wurtzite gallium nitride, N<sub>i</sub>–Mn<sub>Ga</sub> complex, charge 0, spin 5/2, about C1 symmetry, nucleus: Ga with 4 N at 1.91 to 1.96 Å, 3.38 Å from the atom with the most spin
functional: r²SCAN on HSE06 geometries
remark: a state with opposed spins is lower; not HSE06's ground state; the isotropic part lacks core polarization; in a test radical the isotropic part was over 25% off the all-electron value
isotropic hyperfine parameter a(⁶⁹Ga): 40.1 MHz
axial hyperfine coupling constant b of ⁶⁹Ga (with A∥ = a + 2b): 4.72 MHz

zinc-blende GaAs (F-43m), B on Ga's site next to Ga on As's site, charge -1, spin 1/2, about Cs symmetry, nucleus: Ga with 1 Ga at 2.43 Å and 3 As at 2.48 to 2.50 Å, 2.43 Å from the atom with the most spin
functional: PBEsol on HSE06 geometries
remark: rough, as it's sensitive to the k-mesh; the isotropic part lacks core polarization
isotropic hyperfine parameter a(⁶⁹Ga): -43.0 MHz
axial hyperfine coupling constant b of ⁶⁹Ga (with A∥ = a + 2b): 0.31 MHz